an O vacancy with added H near the interface of amorphous Hf0.5Zr0.5O2 on amorphous SiO2, 1.2 Å into the amorphous Hf0.5Zr0.5O2 from interface 1 by r²SCAN (remark: one site in one model; not checked against measurements) → detachment energy of hydrogen as a free atom, with the charge state staying at +1 3.70 eV, E_b(H) at E_F = E_C of a-Hf₀.₅Zr₀.₅O₂ (vs. free H atom, E_b > 0 means bound) 2.53 eV
nitrogen vacancy with an added hydrogen atom near the interface of Si₃N₄ deposited on the polar faces of GaN, 1.5 Å into the amorphous Si3N4 from interface 1, the Ga face, (0001), of GaN against Si3N4 by r²SCAN (remark: one site in one model; the defect moves or rebonds away from this site; the passivant doesn't stay bonded at the defect; not checked against measurements) → detachment energy of hydrogen as a free atom, with the charge state staying at +1 2.30 eV, detachment energy of hydrogen as a free atom, with the charge state staying at 0 3.89 eV, energy cost of removing the bound H as a free atom with the Fermi energy at the valence band edge E_v of GaN 3.88 eV, energy released on binding a free H atom with the Fermi level in the middle of the GaN band gap 3.16 eV, H binding energy E_b (free-atom reference, positive if bound, E_F at the GaN CBM) 2.95 eV
an O vacancy with added H near the interface of GeO2 on Ge(001), 0.4 Å into the amorphous GeO2 from interface 1 by r²SCAN (remark: one site in one model; not checked against measurements) → detachment energy of hydrogen as a free atom, with the charge state staying at +1 3.11 eV, binding energy relative to an isolated H atom with the Fermi level at the Ge valence band maximum (positive = bound) 2.49 eV
V_O with added H near the a-La₂O₃/a-SiO₂ interface, 0.3 Å into the amorphous SiO2 from interface 1 by HISS (remark: one site in one model; not checked against measurements) → detachment energy of hydrogen as a free atom, with the charge state staying at +1 4.13 eV, detachment energy of hydrogen as a free atom, with the charge state staying at 0 1.84 eV, H binding energy with E_F at midgap of a-La₂O₃ (free-atom reference, positive = bound) 3.63 eV